DFT results

transition-state theory on rev-vdW-DF2//r2SCAN+rVV10 predicts that the reaction ethanedithiol → C2H5S2* + H* (by S-H scission, opening one of the surface's Si-N bonds; ethanedithiol = 1,2-ethanedithiol) on amorphous Si3N4 surface with 4.3 NH2 nm⁻² and 4.3 NH nm⁻² (1.16 nm² surface unit cell, gas-phase pressure of 10 Pa) (remark: this method missed its lab check on sticking probabilities; a lower path may exist; its edge-sharing tetrahedra may be unusually reactive; one patch of a glass that a learned potential made; the slab has a lower form; with estimated vibrations) has a log10 of the rate constant from the adsorbed state in s⁻¹ at 250 °C of 5.9.
r2SCAN ΔSCF on r2SCAN+rVV10 geometries gives a C atom (in C2H6NSi; bonded to 2 H, N and Si) of the adsorbed product of the step O-SiH(NMe2)2* → O-SiH(NMeCH2)* + HNMe2 (earlier: SiH(NMe2)3 binds at O-H and loses NMe2 as HNMe2) on amorphous SiO2 surface with OH at an areal density of 4.1 nm⁻² (adsorbed at a surface density of 0.69 × 10¹⁴ per cm²) (remark: not checked against measurements; one small patch, and a learned potential made the glass; the surface is metastable, as it has a lower form; the product may have lower forms) a C 1s core-level shift relative to C bonded to 3 H and N in gas-phase SiH(NMe2)3 of -0.27 eV, an initial-state contribution to the C 1s core-level shift relative to C bonded to 3 H and N in gas-phase SiH(NMe2)3 of 0.85 eV and a final-state (screening) part of the C 1s shift (relative to C bonded to 3 H and N in gaseous SiH(NMe2)3) of -1.12 eV.
rev-vdW-DF2 predicts that CHCHCHCHCH adsorbed on Ir(111) (remark: this method missed its lab check) has a formation energy relative to CH4(g) and H2(g) of 3.77 eV.
scalar-relativistic Hartree-Fock predicts that a two-atom system of uncharged O and W in free space (lowest electronic state found, head-on collision, vs. center-of-mass energy) (remark: not checked against measurements) has a r_min(E = 300 eV) of 0.679 Å, a r_min(E = 1000 eV) of 0.4779 Å and a r_min(E = 3000 eV) of 0.3249 Å.